Calculated properties

r2SCAN predicts that ZrTi2NiPd3As4 in Pm, #6 has a states at the Fermi level of 0.17 per eV per atom.
r²SCAN+U predicts that BaW6O18 in P6mm, #183 has a mean Bader charge (Ba) of 1.77 e, a mean Bader charge (W) of 3.18 e and a mean Bader charge (O) of -1.16 e.